First-principles data

HSE run on K3NbWO7 (space group No. 11) finished: calculated bandgap energy = 3.01 eV
HSE run on TlCrS2 (space group No. 166) finished: calculated bandgap energy = 0.25 eV
r²SCAN run on Na2Te4O11 (space group Imm2) finished: calculated bandgap energy = 1.03 eV
HSE run on antifluorite K2PdCl6 finished: calculated bandgap energy = 2.15 eV
r²SCAN run on CsGaO2 (space group No. 61) finished: calculated bandgap energy = 3.96 eV
r²SCAN run on A15 Nb3Si (space group No. 223) finished: calculated bandgap energy = 0.00 eV; vs experiment: band gap 0 eV (A15, a metal, no gap)
r²SCAN run on TaPt5Si (space group No. 123) finished: calculated bandgap energy = 0.00 eV
HSE run on ZnCl2 (space group Pna21) finished: calculated bandgap energy = 5.48 eV